r2SCAN meta-GGA predicts that InCr5Se8 (F-43m) has a DOS-weighted average of E − E$_F$ over occupied Se 4p states of -3.45 eV.
r²SCAN+rVV10 predicts that Cs$_2$AgU$_3$Se$_8$ (Cm) has a DOS-weighted average of E − E$_F$ over occupied U 5f states of -0.94 eV, a Se 4p electron count per atom (filled states) of 4.5 and a DOS-weighted average of E − E$_F$ over occupied Se 4p states of -2.40 eV.
r2SCAN meta-GGA gives BaYPdS3 (Cmcm) a DOS-weighted average of E − E$_F$ over occupied S 3p states of -2.86 eV.
r²SCAN+rVV10 gives BaTeSe$_3$ (P2$_1$/c) a DOS-weighted average of E − E$_F$ over occupied Se 4p states of -2.68 eV.
r²SCAN+rVV10 gives Ag2SbSe2S (Cmc21) a DOS-weighted average of E − E$_F$ over occupied Se 4p states of -2.64 eV, a S 3p electron count per atom (filled states) of 4.7 and a DOS-weighted average of E − E$_F$ over occupied S 3p states of -2.72 eV.
r2SCAN meta-GGA predicts that Hf$_4$C$_2$SbTe (P$\bar{6}$m2) has a DOS-weighted average of E − E$_F$ over occupied Sb 5p states of -3.32 eV, a Te 5s electron count per atom (filled states) of 1.6, a DOS-weighted average of E − E$_F$ over occupied Te 5s states of -12.70 eV, a Te 5p electron count per atom (filled states) of 4.3 and a DOS-weighted average of E − E$_F$ over occupied Te 5p states of -4.37 eV.
r²SCAN+rVV10 predicts that BaSnAs (P4/nmm) has a DOS-weighted average of E − E$_F$ over occupied As 4s states of -9.98 eV, an As 4p electron count per atom (filled states) of 4.4 and a DOS-weighted average of E − E$_F$ over occupied As 4p states of -1.75 eV.
r2SCAN meta-GGA predicts that ordered Sn$_2$Sb$_{0.5}$As$_{2.5}$ (I4/mmm) has a DOS-weighted average of E − E$_F$ over occupied Sb 5p states of -3.84 eV, an As 4s electron count per atom (filled states) of 1.7, a DOS-weighted average of E − E$_F$ over occupied As 4s states of -10.83 eV, an As 4p electron count per atom (filled states) of 3.6 and a DOS-weighted average of E − E$_F$ over occupied As 4p states of -3.28 eV.